First-principles data

Mg₅SSeTe₃ in R3m, +1.2% uniaxial strain along [1-100] / r2SCAN / average electron effective mass: 0.24 m0
C₁₆H₄Br₄N₄ in P1̄ / HSEsol (remark: doubtful) / average electron effective mass: 3.53 m0
C₁₀H₂₄Cu₂N₄O₈ in P1̄, at 1 GPa / HSE06+D3(BJ) (remark: not the ground state; doubtful) / average electron effective mass: 5.14 m0
Sn2SeTe, sheet, -1% biaxial strain in its plane / PBEsol (remark: doubtful) / average electron effective mass: 0.08 m0
In2Al3AsP4 in R3m, -0.8% biaxial strain in the (0001) plane / r2SCAN / average electron effective mass: 0.35 m0
Ga₅Al₃TeSe₇ in P3m1, -2.25% biaxial strain in the (0001) plane / SCAN (remark: doubtful) / average electron effective mass: 0.61 m0
C₈H₆N₂O₂S₄ in P1̄, at 1.5 GPa / HISS / average electron effective mass: 0.88 m0
LaGaB2O6 in R-3, on the lattice of YGaB2O6 / r2SCAN / average electron effective mass: 1.46 m0
TaVO₅ in Pmc2₁, +3% biaxial strain in the (001) plane / PBEsol / average electron effective mass: 1.47 m0
C₇H₁₀O₅ in P2₁, at 1.5 GPa / rVV10 (remark: doubtful: two programs disagree under rVV10) / average electron effective mass: 3.93 m0
SnPtS₄ in P2/m / SOGGA / average electron effective mass: 0.49 m0
Li2Tl2SiS6 in Cc / r2SCAN+SOC / average electron effective mass: 0.37 m0
scheelite strontium tungstate in I4₁/a, +3% shear strain between [001] and [100] / r2SCAN / average electron effective mass: 3.02 m0
C₁₂H₁₂N₂S₂ in P1̄, at 3 GPa / LDA / average electron effective mass: 0.95 m0
C₁₈H₄F₄N₄S₄ in P1̄, at 4.5 GPa / rVV10 (remark: doubtful: the cell isn't fully relaxed) / average electron effective mass: 1.44 m0
Mo₂VReS₈ in Imm2 / r2SCAN+rVV10 / average electron effective mass: 0.73 m0
NiZnC₄N₄ in P4₂/mcm / PBEsol / average electron effective mass: 1.88 m0
Nb₃TeI₇ in P3m1, -0.8% uniaxial strain along [11-20] / r2SCAN+D3(BJ) / average electron effective mass: 0.90 m0
BaSrHfS₄ in Cmmm / PBEsol (remark: doubtful) / average electron effective mass: 0.23 m0
ZnSiO3 in R32, -1.5% biaxial strain in the (0001) plane / PBEsol / average electron effective mass: 0.33 m0
C₃H₆N₈ in P1̄, at 3 GPa / rVV10 / average electron effective mass: 4.25 m0
C₄H₃Cl₂NS in P2₁/c, at 6 GPa / MS2 / average electron effective mass: 1.20 m0
Rb₂Al₂BiAsH₂ in Pm, -2.4% uniaxial strain along [010] / PBEsol / average electron effective mass: 0.12 m0
CsS₃F in R3m / LAK / average electron effective mass: 3.87 m0